Computed values

Crystal; Symmetry; Case; Theory; Energy in PBEsol above the lower structure in its try's report [meV per atom]
intermetallic TbRhBi; P6₃mc, no. 186; compare: structure; PBEsol against the same structure; 56
barium fluoride (BaF₂); P4/nmm, no. 129; compare: structure; PBEsol against the same structure; 67
BaTiO3; Cmc21; compare: structure; PBEsol against the same structure; 39
KCdAs; P63/mmc; compare: structure; PBEsol against the same structure; 33
lithium lutetium oxide (LiLuO₂); I4₁/amd, no. 141; compare: structure; PBEsol against the same structure; 0.0
intermetallic GdPtSn; F4̄3m, no. 216; compare: structure; PBEsol against the same structure; 121